PW6B95-D3(BJ)//ωB97X-D3(BJ) run on the gas-phase protolysis Ga(C2H5)3 + HI → Ga(C2H5)2I + C2H6 (remark: the same calculation in ωB97M-V missed its lab check on activation energies) finished: activation enthalpy at 298 K relative to the separated reactants on the singlet surface = 0.7 kJ/mol
DFT (r2SCAN) run on baddeleyite-type HfO2, vanadium diffusing interstitially, path: the lowest for long-range travel along one line, charge +2 (remark: a rival form or path lies close; the supercell may bias an open shell's anisotropy; not checked against measurements) finished: migration barrier at a hydrostatic volumetric strain of -1.5% = 2.831 eV, migration barrier at a hydrostatic volumetric strain of +1.5% = 2.465 eV, activation energy for migration under -2% biaxial strain in the (001) plane = 2.877 eV, migration barrier Em, uniaxially stressed along [100] to -1% strain = 2.763 eV, migration barrier Em, uniaxially stressed along [100] to +1% strain = 2.530 eV
ωB97M-V//ωB97X-D3(BJ) run on gaseous CuCl(vtms), name: chloro(vinyltrimethylsilane)copper (remark: not checked against measurements) finished: EA (vertical) = 0.26 eV, adiabatic electron affinity = 0.73 eV, vertical electron detachment energy of the anion = 1.16 eV
r2SCAN+rVV10 run on hydroxyl-covered wurtzite-type ZnO(0001) with 5.6 bridged OH groups per nm², band of the skeletal bend at Mo bonded to Cl and four O (mixed with the Zn-O stretch of O bonded to Mo and Zn; the higher in wavenumber of 2 such; one mode per cell) at the reacting site after the step O-H* + MoO2Cl2 → O-MoO2Cl* + HCl, 1.1 nm² supercell (remark: not checked against measurements; the slab has an unscreened polarization field; the product may have lower forms) finished: IR intensity per cell with the field normal to the surface = 3.0 km/mol
ωB97M(2)//PBE0-D3(BJ) run on the gas-phase reaction BHMe2 → BMe2 + H (remark: not checked against measurements) finished: bond dissociation enthalpy at 298 K = 435.3 kJ/mol
transition-state theory on optB88-vdW//r2SCAN+rVV10 run on Ru (0001), bare, (ethylcyclopentadienyl)(pyrrolyl)ruthenium adsorbed on a full inhibitor layer of butanethiol (bound by BuSH → C4H9S* + ½ H2; 5.7 per nm²), less one molecule per cell,, 1.57 nm² surface unit cell (remark: not checked against measurements; with estimated vibrations) finished: activation energy of non-dissociative desorption at 250 °C (Arrhenius) = 0.76 eV, common logarithm of k_des in s⁻¹ for the molecularly adsorbed species leaving intact at 150 °C = 8.8, common logarithm of k_des in s⁻¹ for the molecularly adsorbed species leaving intact at 250 °C = 10.6, common logarithm of k_des in s⁻¹ for the molecularly adsorbed species leaving intact at 350 °C = 11.8
scalar-relativistic r2SCAN run on isolated He⁰–As⁰ atom pair, lowest-energy electronic state found finished: energy difference ΔE between the second-lowest and lowest electronic configurations found at a separation of 0.07 Å = 0.81 eV, energy difference ΔE between the second-lowest and lowest electronic configurations found at a separation of 0.1 Å = 0.79 eV, energy difference ΔE between the second-lowest and lowest electronic configurations found at a separation of 0.125 Å = 0.97 eV, energy difference ΔE between the second-lowest and lowest electronic configurations found at a separation of 1.6 Å = 0.61 eV, energy difference ΔE between the second-lowest and lowest electronic configurations found at a separation of 1.8 Å = 0.33 eV, energy difference ΔE between the second-lowest and lowest electronic configurations found at a separation of 2 Å = 0.95 eV
harmonic transition-state theory on rev-vdW-DF2 run on elementary step CF2O* + * → CFO* + F* on Rh(211) (remark: this method missed its lab check on barriers) finished: log10(kf/s⁻¹) at 200 °C = 10.8, log10(kf/s⁻¹) at 300 °C = 11.2, log10(kf/s⁻¹) at 400 °C = 11.5, log10 of the reverse rate constant in s⁻¹ at 300 °C, per site at unit coverages = 1.3, common logarithm of the reaction probability per molecule striking the surface from the gas at 300 °C = 0.0